Calculated properties

[r²SCAN] RbNiCl3 (P63/mmc), +2% uniaxial strain along [0001], other dimensions held: total magnetic moment per atom = 0.40 Bohr magnetons per atom
[Stillinger-Weber (force field)] ordered Cd0.5Zn0.5S0.5Se0.5 (Pmm2), +1.5% biaxial strain in the (100) plane (remark: without LO-TO splitting): highest phonon wavenumber at q = 0 (without LO–TO splitting) = 425 cm^-1
[GGA-PBEsol] ordered Ba0.5Sr0.5HfO3 (P4/mmm), -0.5% biaxial strain in the (001) plane: unit-cell parameter a = 5.818 angstrom, lattice parameter c = 4.142 angstrom, volumetric mass density = 8.031 g/cm^3, average distance from each atom to its closest neighbor = 2.229 angstrom, d_min(Sr–first shell) = 2.901 angstrom, distance from Sr to its farthest first-shell neighbor = 2.909 angstrom
[PET-MAD-S 1.6 (machine-learned potential)] ordered Sn0.25Si0.25Ge0.5 (Pmm2), at 1 GPa: atomic volume = 24.7 Å3/atom
[PBE+D3(BJ)] ordered Zr0.5Ti0.5SSe (P3m1), -3% biaxial strain in the (0001) plane: computed electronic band gap = 0.00 eV
[GGA-PBE] PbFCl-type CaFCl, +3.6% biaxial strain in the (100) plane: strain energy = 10.39 meV per atom, average in-plane stress (tensile positive) = 2.475 GPa
[vdW-DF2] MgTiCo6C2 (P4/mmm), +1% uniaxial strain along [100] (remark: doubtful: the average over energy may be far from the value at the Fermi level itself, and can even change the other way): average DOS within approximately ±0.2 eV of the Fermi level = 0.433 states/eV per atom
[r2SCAN0] perovskite CaTiO3 (Pnma), -0.5% uniaxial strain along [001]: computed lowest direct bandgap = 4.978 eV [experiment: unstrained CaTiO3 (orthorhombic perovskite, Pnma): smallest direct gap 3.5 eV (Gamma-Gamma, approximate)]